DFT results

KTl2MnBr6 [P-1] | r2SCAN+U+rVV10 | formation energy -1.10 eV per atom
V5Mn [C2/m] | r²SCAN | formation energy -0.06 eV per atom
Mn6O7F5 [Amm2] | r2SCAN+U | formation energy -2.27 eV per atom
Ca5PdIn4 [P4/mmm] | r²SCAN | formation energy -0.58 eV per atom
SrCuAg [I-4m2] | r²SCAN | formation energy -0.13 eV per atom
PrAuSn [P63mc] | r²SCAN | formation energy -0.92 eV per atom
TlBaUBr6 [P-31c] | r2SCAN+U | formation energy -1.83 eV per atom
Ba2Mn3Bi2O2 [I4/mmm] | r²SCAN | formation energy -1.37 eV per atom
MnH2P3O10·2H2O [P2/c] | r2SCAN+U+rVV10 | formation energy -1.83 eV per atom
Na3Gd(PO4)2 [P-1] | r²SCAN | formation energy -2.76 eV per atom
Sc4Sb2AsS [P2/m] | r²SCAN | formation energy -1.46 eV per atom
BiNi2Se2 [P63/mmc] | r2SCAN+rVV10 | formation energy -0.20 eV per atom